reaction Ir(EtCp)(chd)* → Ir(chd)* + (EtCp)* on Ir(111) precovered with 5.0 O per nm², 1.61 nm² cell, chd: 1,3-cyclohexadiene / rev-vdW-DF2 (remark: this method missed its lab check on clean surfaces' barriers; any barrier to entering the layer is left out; DFT didn't follow the whole path) / transition-state energy relative to the gas-phase reactant: -0.39 eV
aqueous-phase scission of the silicon–oxygen bond in Si(OH)₂F-OSi(OH)₃ (a molecular model for SiO₂) by HF, 1 M etchant, 6 more waters treated explicitly, associative channel / LC-ωPBE-D3(BJ)/SMD//B3LYP-D4 (remark: this method missed its lab check) / G_rel of the product complex (25 °C, reference: infinitely separated reactants): 20.1 kJ mol⁻¹
reaction Al(N(CH3)2)3* → Al(N(CH3)2)2* + N(CH3)2* on Al-terminated θ-CuAl2(001) precovered with 2.2 Me-amd per nm², 1.83 nm² cell, Me-amd: N,N'-dimethylacetamidinate / harmonic transition-state theory on rev-vdW-DF2 (remark: this method missed its lab check on clean surfaces' barriers; the layer rearranges into a higher form than its reference, and a lower one may exist; the layer has a lower arrangement that the search missed; may be too fast, as any rise to the separated fragments isn't counted) / log₁₀ of the forward rate constant kf (s⁻¹) at 200 °C: 0.9 / log₁₀ of the forward rate constant kf (s⁻¹) at 300 °C: 3.1 / log₁₀ of the forward rate constant kf (s⁻¹) at 400 °C: 4.7
amorphous multicomponent oxide with In, Ga and Zn cations in a mole ratio of 5:1:6, O atom (bonded to 1 In, 1 Ga and 1 Zn; 2.84 Å from the defect) at an O vacancy with one H 2.7 Å away (charge -1; as H on metal; the missing O was bonded to 1 In, 1 Ga and 1 Zn; the metals nearest to the vacant site are Ga at 1.6 Å, Zn at 1.7 Å, In at 2.3 Å, Zn at 3.2 Å and Zn at 3.7 Å) / LAK on r2SCAN geometries (remark: such values missed their lab check; a learned potential made the glass; it may ionize in a larger cell; metals trap two of the electrons, and in HSE06 such forms are almost never as stable as charge +1) / oxygen-17 quadrupolar coupling C_Q: -3.53 MHz
tetragonal (P42/nmc) ZrO2 with C on 1.56% of the anion sites and compensating vacancies on 1.56% of the O sites, stress-free, Zr32CO62 cell / DFT-r2SCAN (remark: not checked against measurements) / shortest lattice parameter of the pseudocubic cell: 5.103 angstrom / pseudocubic lattice parameter bpc, with apc ≤ bpc ≤ cpc: 5.103 angstrom / long-axis lattice parameter of the pseudocubic cell: 5.203 angstrom
Co diffusion along the Σ17 (410)[001] symmetric tilt grain boundary in fcc Cu / RPBE (remark: the same calculation in r2SCAN missed its lab check; may depend on the cell's width) / Em^[14̄0] (Co interstitial/interstitialcy): 1.11 eV
rearranged form of amorphous Al2O3 with F, then modified (O replaced by 2 F: 0.9 per nm²), recoil ejection of AlF2 from the surface, AlF₂ with 2 Al-O bonds to the surface given 15.64 eV of translational energy straight out along the normal, its Al starting 1.32 Å under the highest atom, single run in a 1.11 nm² cell at 0 K / r2SCAN molecular dynamics (remark: a learned potential made the glass) / highest force resisting detachment of AlF₂ from the surface: 4.13 eV/Å / Δz(AlF₂) at peak force: 3.30 angstrom / outgoing polar angle θ_out of AlF₂ at the point of escape: 64 degrees / translational kinetic energy of AlF₂ parallel to the surface at the moment of escape: 1.97 eV / kinetic energy of the AlF₂ group about its centre of mass as it comes free: 0.31 eV / slab kinetic energy as AlF₂ clears the surface: 1.99 eV
monoclinic zirconium oxide (space group P2₁/c), Rh_Zr, q = -3 / DFT-r2SCAN (remark: such values missed their lab check) / mean initial-state O 1s binding energy shift of 2 atoms at 2.0 Å from the defect centre, relative to the pristine crystal: -0.43 eV / oxygen 1s initial-state core-level shift (CLS) in binding energy with respect to the pristine crystal, for the one atom with the lower value among 2 inequivalent types 2.1 Å from the center of the defect: -0.51 eV / initial-state chemical shift of the oxygen 1s binding energy, referenced to the perfect lattice, for the atom with the higher value of 2 distinct kinds lying 2.1 Å from the centre of the defect: -0.30 eV / average initial-state O 1s core-level shift (CLS, binding-energy scale) from pristine bulk for 2 atoms in the shell 3.1 Å from the defect center, lower in value of the shell's 2 environments: -0.95 eV / initial-state chemical shift of the oxygen 1s binding energy, referenced to the perfect lattice, for the atom with the higher value of 2 distinct kinds lying 3.1 Å from the centre of the defect: -0.50 eV / oxygen 1s initial-state core-level shift (CLS) in binding energy with respect to the pristine crystal, for the one atom with the lower value among 2 inequivalent types 3.2 Å from the center of the defect: -1.16 eV
OH₂ at an selenium site in freestanding monolayer 2H-WSe₂ / rev-vdW-DF2 / ground-state charge for electron chemical potential at midgap: 0.00 e
Nb in place of one Ti atom 2.2 Å below the Ti(0001) surface / RPBE on rescaled rev-vdW-DF2 geometries (remark: the same calculation in rev-vdW-DF2 missed its lab check on pure metals; magnetic, but relaxed without spin; reference state: magnetic, but relaxed without spin) / ΔE_seg (this site minus the equivalent site at 4.5 Å depth): 0.01 eV
adsorbate-free Ge(001)-(2×1) strained biaxially by −3.0% in the surface plane, neutral Sn atom on Ge's site, 1.20 nm² surface cell / RPBE//r2SCAN+rVV10 (remark: r2SCAN+rVV10 missed its lab check) / E_seg(9→1), top layer, negative = favourable: -0.63 eV / E_seg(9→2), negative = favourable: -0.30 eV / E_seg(9→3), inter-row site, negative = favourable: -0.23 eV / fourth-layer segregation energy between the dimer rows, referenced to the ninth layer, negative if favourable: -0.11 eV / segregation energy from layer 9 to layer 6, negative if favorable: -0.06 eV
clean monoclinic HfO₂(001) slab, C atom (bonded to 3 H and In; one of 2 alike) of intact adsorbed InMe3, surface coverage 0.95 nm⁻² / r2SCAN on r2SCAN+rVV10 geometries (remark: the surface is metastable, as it has a lower form) / Bader atomic charge q(C) in the electronic ground state: -0.40 e / Bader charge on C in the core-hole state, including the charge of the hole: -1.22 e / increase in the adsorbate's Bader electron population with the core hole (an overestimate of the charge transfer): 0.13
amorphous InGaZnO₄ surface model (OH coverage = 6.9 nm⁻²), band of the Si-H stretch of SiH2 bonded to N and O (the higher in wavenumber of 2 such; one mode per cell) at the reacting site before the step O-SiH2(NEt2)* + H2O → O-SiH2(OH)* + HNEt2 (earlier: SiH2(NEt2)2 binds at O-H and loses NEt2 as HNEt2), cell area 1.2 nm² / DFT-PBEsol (remark: such values missed their lab check in r2SCAN+rVV10; one small patch, and a learned potential made the glass) / harmonic frequency ω: 2134 1/cm
β-Ga2O3 (space group C2/m), Mg on Ga's site next to N on O's site, charge +3, at a 6-fold site of Ga and a 3-fold site of O, C1 symmetry / PBEsol at r2SCAN's lattice / mean separation of the defect's nitrogen atom from 2 neighbouring oxygen atoms: 1.347 angstrom
amorphous multicomponent oxide with In, Ga and Zn cations in a mole ratio of 1:4:1, In atom (bonded to 6 O at 2.06 to 2.52 Å), quenched sample no. 4, free of defects / LAK on r2SCAN geometries (remark: such values missed their lab check, which had only other elements; a learned potential made the glass) / ¹¹⁵In nuclear quadrupole coupling constant (C_Q): -163 MHz
amorphous In-Zn-O with In:Zn = 1:1, Zn atom (bonded to 4 O; 2.79 Å from the defect) at interstitial H (charge -1; as a hydroxyl; nearest metals Zn at 2.4 Å, Zn at 2.5 Å, Zn at 2.8 Å, Zn at 2.8 Å and Zn at 2.8 Å) / DFT-r2SCAN (remark: not checked against measurements; a learned potential made the glass; it may ionize in a larger cell; metals trap two of the electrons, and in HSE06 such forms are almost never as stable as charge +1; without the cell's charged background, about 0.2 eV higher per unit of positive charge; with the core hole its sign may differ) / initial-state ΔBE(Zn 1s) vs. the Zn mean in the defect-free film: -0.09 eV / initial-state contribution to the Zn 1s binding energy shift, referenced to the same atom with no defect present: -0.03 eV
(101)-oriented alpha-cristobalite SiO₂ with 4.9 Q3 Si-OH surface sites per nm², band of the Si-O stretch of O bonded to Si and Ta (mixed with the Ta-O stretch of O bonded to Si and Ta; one mode per cell) at the reacting site after the step Ta-O-H* + HfCl4 → Ta-O-HfCl3* + HCl (earlier: TaCl5 binds at O-H and loses Cl as HCl, then H2O replaces the grafted group's Cl with OH, releasing HCl (four times)), cell area 1.6 nm² / r2SCAN+rVV10 (remark: such values missed their lab check in r2SCAN+rVV10; the product may have lower forms) / harmonic frequency ω: 1033 1/cm / harmonic vibrational frequency upon H-to-D isotopic substitution: 1033 1/cm
interstitial O near the a-HfO₂/a-In₂O₃ interface, amorphous In₂O₃ side of interface 1, depth 1.0 Å, bound to 1 Hf and 2 In in the +2 charge state, 2 Hf and 2 In in the -2 state / HISS (remark: one site in one model; the defect moves or rebonds away from this site; not converged with the cell's size; the same calculation in HSE06 missed its lab check) / ε(+2/0) − E_VBM, a-In₂O₃: 1.67 eV
a-TiSi₂O₆, one HCl molecule, deepest energy well in a single cell, centered 2.96 Å from the closest atom of the undisturbed matrix, with a closest contact of 1.66 Å between H and O / PBE0-D3(BJ) on r2SCAN+rVV10 geometries (remark: not checked against measurements; a learned potential made the glass; for the intact gas, which may also react with the glass) / E(host + dissolved gas) − E(host) − E(free gas): -0.52 eV
the reaction SiCl4* → SiCl3* + Cl* on Si-terminated CoSi2(111) precovered with 3.4 acac per nm², 1.49 nm² cell, acac: acetylacetonate / optB88-vdW//rev-vdW-DF2 (remark: the same calculation in rev-vdW-DF2 missed its lab check on clean surfaces' barriers; the layer has a lower arrangement that the search missed; the barrier may be too high, as the path starts above the reactants' lowest state; the surface itself rearranges; counts from the reactant's rearranged layer; the top may be too high, as its layer is in a higher form than the reactant's; the barrier may be too low, as DFT didn't follow the whole path) / transition-state energy relative to the gas-phase reactant: 0.10 eV
gallium(III) antimonide (space group F4̄3m), oxygen interstitial at the Ga-core 30-degree Shockley partial, Burgers vector 1/6⟨112⟩, line along ⟨110⟩, glide plane (111), core structure: glide set, with its core atoms paired along the line, one defect per 17.3 Å of line / DFT-r2SCAN (remark: this method missed its lab check in Si) / binding energy to the dislocation in charge state 0 (positive = attractive): 1.06 eV
otherwise H-covered Si(001)-2×1, band of the antisymmetric Ge-H stretch of GeH2 bonded to Ge and Si (one mode per cell) at the reacting site after the step Ge2H6(g) → Ge2H5* + H* (at the two atoms of one dimer (bare Si and bare Si)), 2.4 nm² cell / rev-vdW-DF2 (remark: the product may have lower forms) / average interatomic distance in the bonds that stretch: 1.546 angstrom
wurtzite ZnO(101̄0) face after fluorination to 11.9 F atoms per nm², surface O atom (bonded to 4 Zn; 1.6 Å below the adsorbate-free surface's top heavy atom) beside intact adsorbed EtSH, surface coverage 0.75 nm⁻² / r2SCAN on r2SCAN+rVV10 geometries (remark: the surface is metastable, as it has a lower form; a bond of the surface opens) / Bader atomic charge q(O) in the electronic ground state: -1.23 e / Bader charge on O in the core-hole state, including the charge of the hole: -0.78 e
amorphous In-Zn oxide (In:Zn = 1:3), Zn atom (bonded to 4 O at 1.89 to 2.08 Å) (the lower in coupling of 2 such), defect-free, quenched sample 6 / r2SCAN with semicore states (remark: such values missed their lab check; a learned potential made the glass) / ⁶⁷Zn quadrupole coupling C_Q (eQV_zz/h): -25.3 MHz